Simulation summary

Calculations on a free-standing (001) film of 6 cation layers cut from monoclinic (P21/c) ZrO2 (2×1 cell, bare, doped with 1 Ce for Zr per 54 Å² cell, dopants in the outermost cation layer) with r2SCAN on r2SCAN+rVV10 geometries (remark: not checked against measurements) yield an energy of solution per Ce ion, fluorite CeO₂ taken up, monoclinic ZrO₂ given off of -0.311 eV per Ce and a change in vacuum-level offset upon doping (face nearer the dopants minus far face) of -0.53 eV.